DFT results

We ran HSE06+D3(BJ) on C₂₈Cl₁₄O₆ [No. 14] and found that its calculated electronic band gap is 1.32 eV.